{"compound": "HOF", "space_group": "P212121", "system": "element: O", "method": "the Bethe-Salpeter equation for an X-ray absorption spectrum (on r2SCAN's bands)", "cross-section at the first peak of the O K edge by the Bethe-Salpeter equation [Mb]": 7.120}